HSE06 on r²SCAN geometries predicts that an O atom (bonded to 2 Ga and 1 Zn; 2.97 Å from the defect) at an O vacancy (charge +2; the missing O was bonded to 2 Ga and 2 Zn; nearest metals Zn at 1.8 Å, Zn at 2.5 Å, Ga at 2.5 Å, Ga at 2.6 Å and Zn at 3.5 Å) in low-density a-InGaZnO$_{4}$ (ρ = 5.24 g/cm³) (remark: such values missed their lab check; a learned potential made the glass; includes a lasting rearrangement of the glass; the sign means little, as η is near 1) has a quadrupole coupling C_Q of ¹⁷O of 5.07 MHz.